Computed values

According to r2SCAN with HSE06 band edges, Rh on Zr's site in ZrO2 (P42/nmc) (in the growth that favours it most, with chemical potentials relative to the elements of -0.32 eV for Rh and -8.6 eV for Zr) (remark: not checked against measurements) has a formation energy with Fermi level at valence band top (charge 0) of 1.84 eV, a formation energy with Fermi level at valence band top (charge -1) of 4.59 eV, a formation energy with Fermi level at valence band top (charge -2) of 8.67 eV, a formation energy with Fermi level at valence band top (charge -3) of 12.02 eV, a formation energy with Fermi level at valence band top (charge -4) of 16.91 eV and a formation energy with Fermi level at valence band top (charge -5) of 21.65 eV.
At the r2SCAN+rVV10 level, the etch step *Zn + *OH + HCl(g) → *Zn-Cl + H2O(g) (HCl turning OH into H2O; once the site has reacted with 1 HCl) on wurtzite-phase ZnO (101̄0) surface without adsorbates (computational cell spanning 1.34 nm² in the surface plane) shows a highest occupied level of the slab (before the step, relative to vacuum) of -6.03 eV, a lowest unoccupied level of the slab (before the step, relative to vacuum) of -4.78 eV, a highest occupied level of the slab (after the step, with any gaseous product gone, relative to vacuum) of -6.21 eV and a lowest unoccupied level of the slab (after the step, with any gaseous product gone, relative to vacuum) of -4.95 eV.
According to r2SCAN-D4//PBE0-D3(BJ), the gas-phase reaction InMe2(tBu) → InHMe2 + Me2C=CH2 (remark: not checked against measurements) has an activation enthalpy at 298 K (one step) of 135.7 kJ/mol.
According to r2SCAN+rVV10, the antipolar Pbca phase of HfO₂ with uncompensated oxygen vacancies at 6.25% of the oxygen sites (unstrained Hf₃₂O₆₀ supercell) has a mean Bader charge of Hf of 2.56 e and a mean Bader charge of O of -1.37 e.
According to DFT-PBEsol, the band of the antisymmetric C-H stretch of CH3 bonded to Si (4 modes per cell) at the reacting site after the step O-H* + SiMe2(NMe2)2 → O-SiMe2(NMe2)* + HNMe2 on α-cristobalite SiO2(101) with 4.9 single silanols per nm² (1.6 nm² cell) (remark: the product may have lower forms) has a mean length of the stretching bonds of 1.103 Å.
At the B2GP-PLYP-D3(BJ)//ωB97X-D3(BJ) level, SnH(OH)₂⁺ formation from gas-phase SnH₂(OH)₂ (e⁻ + SnH₂(OH)₂ → SnH(OH)₂⁺ + H + 2e⁻) (remark: not checked against measurements) shows a thermochemical threshold energy at 0 K of 10.64 eV.
At the B2GP-PLYP-D3(BJ)//ωB97X-D3(BJ) level, gaseous ZnMe(NCO) (name: (isocyanato)(methyl)zinc) (remark: not checked against measurements) shows a vertical ionization energy of 10.57 eV, an adiabatic ionization energy of 10.33 eV, an adiabatic electron affinity of 0.22 eV and an anion vertical detachment energy of 1.30 eV.
At the LAK on r2SCAN geometries level, a Zn atom (bonded to 4 O; 3.33 Å from the defect) at interstitial H (charge -1; as a hydroxyl; nearest metals Ga at 2.4 Å, Zn at 2.6 Å, In at 2.8 Å, Zn at 3.3 Å and Zn at 3.4 Å) in amorphous InGaZnO₄ with a low mass density of 4.75 g cm⁻³ (remark: such values missed their lab check; a learned potential made the glass; metals trap two of the electrons, and in HSE06 such forms are almost never as stable as charge +1; includes a lasting rearrangement of the glass) shows a quadrupole coupling C_Q of ⁶⁷Zn of 17.6 MHz.
At the detailed balance with unit sticking on rev-vdW-DF2 level, CpH* on HfN(100) (Hf/N termination) (remark: this method missed its lab check on binding energies; the program warned about an electronic state) shows a log10 of the desorption rate constant in s⁻¹ (200 °C) of -0.3, a log10 of the desorption rate constant in s⁻¹ (300 °C) of 2.8 and a log10 of the desorption rate constant in s⁻¹ (400 °C) of 5.0.
According to ωB97M-V//ωB97X-D3(BJ), the gas-phase dissociative ionization e⁻ + GaMe3 → GaMe2 + CH3⁺ + 2 e⁻ (remark: not checked against measurements) has a thermochemical threshold energy at 0 K of 12.96 eV.
At the hybrid DFT (HSE06) level, interstitial N in alpha-Al2O3 (R-3c) (charge 0, spin 1/2, about C1 symmetry, nucleus: Al with 5 O at 1.80 to 2.00 Å and 1 N at 2.04 Å, 2.04 Å from the atom with the most spin) (remark: the isotropic part lacks core polarization) shows a principal ²⁷Al hyperfine value (smallest in size) of 39.7 MHz, a principal ²⁷Al hyperfine value (middle in size) of 39.8 MHz and a principal ²⁷Al hyperfine value (largest in size) of 61.1 MHz.
At the r2SCAN+rVV10 with HSE06 band edges level, the point defect Br(Se) in cristobalite-like germanium diselenide (I4̄2d) (optimal growth conditions for doping, Br at -1.08 eV and Se at -0.42 eV on a chemical-potential scale where the pure elements are 0) (remark: not checked against measurements) shows a formation energy with Fermi level at valence band top (charge +1) of 0.03 eV, a formation energy with Fermi level at valence band top (charge 0) of 1.40 eV, a formation energy with Fermi level at valence band top (charge -1) of 2.73 eV and a formation energy with Fermi level in mid gap of 1.21 eV.
According to optB88-vdW//rev-vdW-DF2, SiF4 adsorbed on Co/Si-terminated CoSi(100) (remark: the same calculation in rev-vdW-DF2 missed its lab check) has an adsorption energy (negative if bound) of -0.31 eV and a formation energy (against HF(g), SiH4(g) and H2(g)) of -5.67 eV.
According to r2SCAN+rVV10, a T-phase (P42/nmc) HfO₂ (112) film with 10 layers of metal ions and vacuum on both sides (clean slab, indexed to a 3.6 × 3.6 × 5.2 Å bulk cell) (remark: not checked against measurements; the film left that phase as it relaxed, and what it became depends on the search) has an effective coordination number in cation layer 1 (counted from the surface, mean of both faces) of 5.3, an effective coordination number in cation layer 2 (counted from the surface, mean of both faces) of 6.7, an effective coordination number in cation layer 3 (counted from the surface, mean of both faces) of 6.9, an effective coordination number in cation layer 4 (counted from the surface, mean of both faces) of 6.8 and an effective coordination number in cation layer 5 (counted from the surface, mean of both faces) of 6.8.
According to harmonic transition-state theory on optB88-vdW//rev-vdW-DF2, the reaction CH3NC(CH3)O* → CH3C(O)NCH2* + H* on Ru(0001) (remark: the same calculation in rev-vdW-DF2 missed its lab check on barriers) has a log10 of the forward rate constant in s⁻¹ (200 °C) of 7.6, a log10 of the forward rate constant in s⁻¹ (300 °C) of 8.5, a log10 of the forward rate constant in s⁻¹ (400 °C) of 9.2 and a log10 of the backward rate constant in s⁻¹ (300 °C, per site at unit coverages) of 5.8.
According to RPA@PBEsol//r2SCAN+rVV10, H₂S on 1 ML Cl-capped Si(111) (one Cl atop each top Si) (associative (non-dissociative) adsorption at 0.87 nm⁻²) (remark: not checked against measurements) has an adsorption energy (negative if bound) of -0.10 eV.
According to HSE06 on r2SCAN geometries, a Zn atom (with a share of the trapped electrons; neighbours O at 1.95, 1.98 and 2.08 Å; nearest metal Ga at 2.40 Å; 4.55 Å from the defect) at interstitial H (charge -1; as a hydroxyl; nearest metals Zn at 2.2 Å, Ga at 2.3 Å, Zn at 2.5 Å, Zn at 2.6 Å and Zn at 2.7 Å) in Ga-Zn-O in the amorphous phase (Ga:Zn at. ratio 1:5) (remark: such values missed their lab check; a learned potential made the glass; metals trap two of the electrons, and in HSE06 such forms are almost never as stable as charge +1; includes a lasting rearrangement of the glass; the sign means little, as η is near 1) has a quadrupole coupling C_Q of ⁶⁷Zn of 19.2 MHz and a field-gradient asymmetry η of 1.
According to rev-vdW-DF2, the W_Se–V_Se complex with the vacancy across the layer in free-standing monolayer 2H-WSe₂ (remark: not checked against measurements) has a formation energy when neutral (from bcc W and solid Se) of 8.00 eV, a formation energy when neutral (W-rich) of 6.51 eV and a formation energy when neutral (Se-rich) of 9.48 eV.
At the HISS level, V_O with added N near the a-HfO₂/a-In₂O₃ interface (within non-crystalline HfO₂, 1.0 Å from interface no. 1) (remark: one site in one model; shallow levels aren't counted; includes a wider rearrangement of the stack) shows a stable charge with the Fermi level at the VBM of amorphous In2O3 of 4 e and a stable charge with the Fermi level at the CBM of amorphous In2O3 of -1 e.
At the r2SCAN+rVV10 level, bis(ethylcyclopentadienyl)ruthenium adsorbed on a-MoO₃ surface (4.1 OH nm⁻²) representing the native oxide of molybdenum (cell footprint 1.46 nm²) (remark: not checked against measurements; an electron probably moves on adsorption; its electronic state is in doubt; one patch of a glass that a learned potential made; the adsorbed molecule is an ion) shows a molecular adsorption energy (negative if bound) of -1.49 eV.
According to r2SCAN+rVV10, tungsten cluster (n = 4) on a bare MgO(100) substrate (energetically preferred flat adsorption geometry) (remark: the flat form isn't level) has a shortest W-W distance within the cluster of 2.31 Å, a shortest distance to a surface O atom of 2.07 Å, a net Bader charge on the cluster of -0.30 e, a net Hirshfeld spin moment on the cluster of 0.1 μB and an adhesion energy against the free cluster frozen in this shape (positive if bound) of 4.35 eV.
At the DFT (r2SCAN) level, 1L-Ga₂S₃ (α-In₂Se₃ type) (under -2% biaxial strain, relaxed from a polar initial structure, fourfold-coordinated metal at the bottom and sixfold-coordinated metal on top) (remark: not checked against measurements) shows a valence band maximum relative to the vacuum above of -7.016 eV and a conduction band minimum relative to the vacuum above of -4.892 eV.
At the r2SCAN + Landauer transport level, manganese on the Ni sublattice at the Σ3 (112)[11̄0] symmetric tilt grain boundary in NiAl with the CsCl structure (2.49 solute atoms/nm²) (remark: this method missed its lab check on pure metals' clean boundaries; what a magnetic solute adds depends strongly on the functional; may not be converged) shows a specific resistance added to the clean boundary's of 0.176 fΩ m², a specific resistance of 0.467 fΩ m², a mean electron reflection probability of 32.9 % and a Landauer conductance per area of 0.7034 ×10¹⁵ S/m².
According to PBEsol on r2SCAN+rVV10 geometries, tetragonal (P4mm) PbTiO₃(001) sandwiched between short-circuited Pt(001) electrodes (17 cation planes thick, ending in PbO, fcc Pt strained to fit the film, abrupt single-domain model, with La in place of all the outermost cations at its top interface, polarized away from the top interface) (remark: not checked against measurements; a band edge is near the Fermi level in r2SCAN+rVV10, so carriers may spill into the film) has an out-of-plane electric field in the film (negative if it opposes the polarization) of -2.3 MV/cm.
At the rev-vdW-DF2 on r2SCAN+rVV10 geometries level, the reaction Si-O + H2 → Si-H + H-O of one molecule with one Si-O bond in amorphous Si2N2O (at one 1.6 Å bond picked as typical, with the attacked Si bonded to 3 O and 1 N, and the leaving O to 2 Si at an angle of 145° to the bond) (remark: barely checked against measurements; a learned potential made the glass; other bonds change too; probably about 0.2 eV too low, to judge by coupled cluster on molecules; the attacked bond doesn't fully break) shows a transition-state energy (relative to the free gas and the empty glass) of 2.85 eV and an activation barrier (from the molecule's lowest state beside the bond) of 2.90 eV.
According to RPBE//rev-vdW-DF2, conversion of the ring species cyclo[C(C)CHCHCHCH]* to cyclo[C(C)CCHCHCH]* with release of H* onto Rh(111) has an activation barrier from the adsorbed reactant of 1.01 eV.
According to r2SCAN-D4//ωB97X-D3(BJ), the gas-phase dissociative ionization e⁻ + FeF2(CO)2 → FeF2(CO)⁺ + CO + 2 e⁻ (remark: not checked against measurements) has a thermochemical threshold energy at 0 K of 10.26 eV.
At the r2SCAN+rVV10 level, the reaction Hf* + 4 F* + Hhfac(g) → Hf vacancy + HfF3(hfac)(g) + HF(g) at a top Hf atom (originally bonded to 6 F) on HfF₄(100) slab (simulation cell with a 1.52 nm² cross-section parallel to the surface) (remark: this method missed its lab check on which materials etch) shows an overall reaction energy per atom removed of 3.51 eV.
At the CCSD(T)//ωB97X-D3(BJ) level, the gas-phase ion-pair formation e⁻ + GeCl(OEt) → Ge(OEt)⁺ + Cl⁻ + e⁻ (remark: not checked against measurements) shows a thermochemical threshold energy at 0 K of 7.12 eV.
At the B3LYP-D4/C-PCM level, HF/H₃O⁺-mediated cleavage of the Ti–N bond in aqueous solution (oxidised titanium nitride surface modelled as a Ti(OH)₃-NHTi(OH)₃ cluster) (route starting with metal binding of the new group, in 1 M pre-associated etchant with 3 extra explicit solvent waters) (remark: this method missed its lab check; the metal has fewer neighbors than in many solids, so may react far more easily than its film; the metal may hold too few waters; ωB97M-V's barriers on metals are below measured ones; forms with a further bridge, which can be much lower, were left out) shows a Gibbs energy rise at 25 °C (between the two points that set ωB97M-V's barrier) of 23.6 kJ/mol.
According to optB88-vdW//rev-vdW-DF2, Ni(acac)2 adsorbed on Ni/Si-terminated NiSi(111) precovered with 2.6 Si per nm² (1.54 nm² cell, acac: acetylacetonate) (remark: the same calculation in rev-vdW-DF2 missed its lab check on clean surfaces; it binds differently on the clean surface) has a change in adsorption energy from the clean surface (positive if weaker) of 0.81 eV.
At the RPBE at r2SCAN's lattice level, the P(Si)-Nᵢ complex in 4H-silicon carbide (P6₃mc) (4H polytype, charge 0, Cs symmetry, local vibrational mode: the highest of 3, an asymmetric C-N-P stretch) shows a harmonic wavenumber of 1350 cm-1.